Calculated properties

The (010) surface of MoSi3C4 in Cm (7.7 Å film) was studied in r2SCAN, where its work function Φ equals 4.60 eV.

Within r2SCAN, a (001) slab of orthorhombic Ca₃Ir₂Zn₃ in Cmcm (thickness t = 14.8 Å) is found to have a work function Φ of 3.85 eV.

Within HSE03, a (001) slab of tetragonal HfCo₄Ge₆ in I4̄2m (thickness t = 12.8 Å) is found to have a work function Φ of 5.06 eV.

Within r2SCAN, a (100) slab of orthorhombic NbNiAs in Pnma (thickness t = 6.2 Å) is found to have a work function Φ of 4.84 eV.

Within HSE06, a (010) slab of orthorhombic In₅Al in Cmmm (thickness t = 13.2 Å) is found to have a work function Φ of 4.19 eV.

A (100) slab of orthorhombic Sc₂Co₂Zn in Immm (thickness t = 11.8 Å) was studied in PBEsol, where its work function Φ equals 3.86 eV.

A (100) slab of tetragonal BaMg₂Ge₂ in I4/mmm (thickness t = 6.9 Å) was studied in rVV10, where its work function Φ equals 3.68 eV.

A (010) slab of monoclinic La₄Bi₂AsN₂ in C2/m (thickness t = 4.2 Å) was studied in r2SCAN+SOC, where its work function Φ equals 2.27 eV.

Within r2SCAN+SOC, a (101̄0) slab of rhombohedral Sc₄PtCu₂Ga in R3̄m (thickness t = 4.0 Å) is found to have a work function Φ of 3.32 eV.

Within HSE06, a (100) slab of tetragonal Sn₅As₄P in I4/mmm (thickness t = 8.0 Å) is found to have a work function Φ of 4.94 eV.

The (11-20) surface of AuCu2Sn3 in R-3 (3.6 Å film) was studied in optB88-vdW, where its work function Φ equals 4.37 eV.

A (100) slab of tetragonal NbNi₈ in I4/mmm (thickness t = 11.2 Å) was studied in HSE06 (remark: doubtful), where its work function Φ equals 4.37 eV.

A (100) slab of CaCl2-type platinum dioxide (thickness t = 6.7 Å) was studied in mTASK (remark: doubtful), where its work function Φ equals 6.48 eV.

A sheet of monoclinic HfTiS₂Se₂ in Pm (2-layer stack) was studied in LDA (remark: doubtful), where its work function Φ equals 5.82 eV.

Within PBEsol, a (110) slab of tetragonal Pt₃Ag₅ in P4/mmm (thickness t = 5.9 Å) is found to have a work function Φ of 4.94 eV.

Within HSE06, a (110) film of LaY₄Au₅ (about 10 Å thick, with silver in place of the outermost gold) is found to have a work function Φ of 3.25 eV.